Calculated properties

Pd3W [I4/mmm, #139] by r2SCAN with the RPA's correction -> mean energy of a vacancy set including the random-phase approximation correction 1.87 eV
Cs2Pd3Se4 [Fmmm, #69] by r2SCAN -> phonon frequency ω of the strongest Raman-active mode with ω > 50 cm⁻¹ 214 1/cm, dS/dΩ of the strongest Raman line with ω > 50 cm⁻¹ 1174.0 10⁻⁹ per cm and steradian, total Raman scattering efficiency above 50 cm⁻¹ (excluding LO modes) 3370.3 10⁻⁹ per cm and steradian, area fraction of the strongest peak in the Raman spectrum 35 %, highest Γ-point phonon frequency without LO–TO splitting 244 1/cm
CsF12K3Mg4 [Cmcm, #63] by r2SCAN -> total magnetic moment per atom 0.00 μ_B/atom
HMg16NaTe31Zn15(11-1) [Cm, #8] by r2SCAN -> surface energy 0.31 J m⁻²
ScTe2Zr2 [I4/mmm, #139] by r2SCAN+rVV10 -> mass density 6.25 g cm⁻³, cohesion energy 5.05 eV per atom, total DOS at the Fermi energy 0.765 per eV per atom
AlCuLu2(102) [P4/mmm, #123] by r2SCAN -> surface energy 1.26 J m⁻²
Cs4BeAl3Ti3O12(AsO4) [P1], neutral O vacancy, O-rich by r2SCAN -> defect formation enthalpy ΔHf 2.40 eV
zinc aluminum telluride (ZnAl2Te4) [I-42m, #121] by r2SCAN -> V/N 30.9 Å³ per atom
Mn2Rh3Bi [P-3m1] by r2SCAN -> G 66 GPa, Young's modulus of elasticity 175 GPa
ScMo2O6 [P21] by r2SCAN+U -> mass density 5.28 g cm⁻³, decomposition energy ΔEd (compound minus competing phases) 33 meV per atom
Hf2NSc2 [P4/mmm, #123] by r2SCAN (remark: the magnetic order is undecided) -> total magnetic moment per atom 0.00 μ_B/atom
N6Th5 [Cmcm, #63] by r2SCAN -> mass density 10.92 g cm⁻³, decomposition energy ΔEd (compound minus competing phases) 81 meV per atom, cohesion energy 7.03 eV per atom, total DOS at the Fermi energy 0.28 per eV per atom
N8ReSc3Ti4 [Cm, #8] by r2SCAN (remark: with spin-orbit coupling) -> decomposition energy ΔEd (compound minus competing phases) 51 meV per atom
N3TaTh [Pnma, #62] by r2SCAN -> percentage of the positive CTE contribution offset by negative-Grüneisen modes at 300 K (r2SCAN) 0.00 %
LaCu3SeS2 [Pnma], (021) surface by r2SCAN+rVV10 (remark: perhaps lowered by a distortion) -> surface energy 0.74 J m⁻²
AcCu8In7O16(14-1) [P2/m, #10] by r2SCAN -> surface energy 0.74 J m⁻²